Computed values

Task: estimate the r²SCAN+D3(BJ)-ATM result for a neutral titanium vacancy (site 1 of 2) in ScTi3 in Pmmn (titanium-rich, 32 atoms/cell).
Answer: formation energy 2.5 eV

Task: estimate the HSE06@PBE result for a (110)-oriented antifluorite lithium sulphide surface (10.1 Å thick layer).
Answer: ionization potential 6.1 eV

Q: What does HSE06 give for a (100)-oriented Na2AgAsS4 surface in I-4 (10.5 Å thick layer)?
A: The surface energy is 0.2 J/m².

Task: estimate the r²SCAN+D3(BJ) result for a freestanding sheet of Hf3ZrS2Se6 in Pm (2 monolayers).
Answer: electron affinity 5.1 eV

Q: What does rigid-ion Morse (force field) give for the (010) surface plane of SrSiO3 (strontium metasilicate) in Pna2_1 (5.6 Å thick layer)?
A: The surface energy is 0.5 J/m².

Q: What does r2SCAN give for Co2PtNi4 in Imm2?
A: The formation energy is 0.0 eV per atom.

Q: What does PET-OMat-S (machine-learned potential) give for Y2NiGe in P2_1/m?
A: The bulk modulus is 75 GPa.

Q: What does HSE06 give for the (100) surface of Cu2CdGeS4 in I-42m (10.9 Å film)?
A: The electron affinity is 4.9 eV.

Q: What does PBEsol give for In2Ga6As3PSb4 in Fmm2?
A: The formation energy is -0.2 eV per atom.

Task: estimate the PBEsol result for a (11-20)-oriented Ge2SeTe surface in R3m (8.2 Å thick layer).
Answer: electron affinity 4.2 eV

Q: What does HSE06 give for a (100)-oriented Sr2MnTeO6 surface in I4/m (5.6 Å thick layer) (remark: not the ground state)?
A: The electron affinity is 3.8 eV.

Q: What does HSE06 give for a (100)-oriented HfMn4As2 surface in P4_2/mnm (3.5 Å thick layer)?
A: The theoretical band gap is 0.0 eV.

Q: What does HSE06 give for a hafnium atom occupying a titanium lattice site (site 1 of 2) in TiAl3 (titanium trialuminide) in I4/mmm (x_Hf = 12.5%)?
A: The density of states within about 0.4 eV of the Fermi level is 0.272 states/eV per atom.

Task: estimate the HSE06 result for a nitrogen atom occupying an oxygen lattice site (site 1 of 3) in Rb2NaMnO4 in P2_1/m (1/16 substitution).
Answer: substitution energy 4.1 eV

Q: What does PBEsol give for a neutral cesium vacancy in Cs2OsCl6 (caesium hexachloroosmate(IV)) in Fm-3m (cell size N_atoms = 36)?
A: The density of states within about 0.4 eV of the Fermi level is 0.454 states/eV per atom, the spin polarisation near the Fermi level is -90.47 %, the net spin moment of the cell is 9 μB and the largest spin moment on one atom is 1.553 μB.

Task: estimate the LDA result for NaMnCl3 (sodium manganese trichloride) in R-3.
Answer: theoretical band gap 1.9 eV

Q: What does r2SCAN give for a manganese atom occupying a copper lattice site in Cu6SnWSe8 in F-43m (1/24 substitution)?
A: The net spin moment of the cell is 4 μB and the largest spin moment on one atom is 3.989 μB.

Task: estimate the r2SCAN result for a manganese atom occupying an aluminum lattice site in L21 NbRu2Al (1/8 substitution).
Answer: lattice constant a 6.159 Å, mean distance from the doped site to its 8 nearest neighbours 2.686 Å and change in volume per atom 0.230 %

Task: estimate the GAM result for CrVO4-type indium orthovanadate.
Answer: formation energy -1.8 eV per atom

Q: What does r2SCAN give for Sn4Si3Ge5 in Cm?
A: The formation energy is 0.1 eV per atom.

Q: What does PBEsol give for N substituting for S (next to 3 Cu and 1 Ge) in Cu2GeS3 in Imm2 (1 in 15)?
A: The density of states within about 0.4 eV of the Fermi level is 0.220 states/eV per atom.

Q: What does HISS give for the (100) surface plane of Be4B (tetraberyllium boride) in P4/nmm (10.0 Å thick layer)?
A: The density of states within about 0.2 eV of the Fermi level is 0.095 states/eV per atom.

Task: estimate the r2SCAN result for a (010) film of TlF (about 9 Å thick, with K for the outermost Tl).
Answer: electron affinity 1.0 eV

Task: estimate the r2SCAN result for a fluorine atom occupying a carbon lattice site in Mo2GaC MAX phase in P6_3/mmc (1/8 substitution).
Answer: lattice constant a 3.051 Å, lattice constant c 13.31 Å, mean distance from the doped site to its 6 nearest neighbours 2.438 Å and change in volume per atom 1.360 %

Task: estimate the LDA result for a (101)-oriented Zr2MoGe2 surface in P4/mbm (9.9 Å thick layer) (remark: doubtful: it includes the strain energy of another functional's geometry).
Answer: surface energy 2.4 J/m²

Task: estimate the HSE12s result for FeZn3 in I4/mmm.
Answer: net magnetic moment 0.7 μB per atom

Q: What does BEEF-vdW give for a (10-10)-oriented TiMoC2 surface in R-3m (4.4 Å thick layer)?
A: The work function is 4.6 eV.

Q: What does OFR2 give for Ti2Ir13Rh in P4_2/mcm (middle pair)?
A: The density of states within about 0.4 eV of the Fermi level is 0.763 states/eV per atom.

Q: What does vdW-DF2 give for Ba2Au in I4/mmm?
A: The density of states within about 0.4 eV of the Fermi level is 0.967 states/eV per atom.

Q: What does PBEsol+U give for La substituting for Tb in TbB6 in Pm-3m (1 in 4) (remark: doubtful: the cells may be in different spin or electronic states, so their differences needn't come from the stated change)?
A: The density of states within about 0.4 eV of the Fermi level is 0.136 states/eV per atom, the spin polarisation near the Fermi level is -8.21 %, the net spin moment of the cell is 18.37 μB and the largest spin moment on one atom is 5.926 μB.

Q: What does PBEsol give for GaAl4P2Sb3 in Cm (remark: without LO-TO splitting)?
A: The highest zone-center phonon frequency is 407 cm⁻¹.

Task: estimate the r²SCAN+SOC result for the (11-20) surface of InB2P2As in P3m1 (7.0 Å film) (remark: doubtful: it includes the strain energy of another functional's geometry).
Answer: surface energy 0.4 J/m²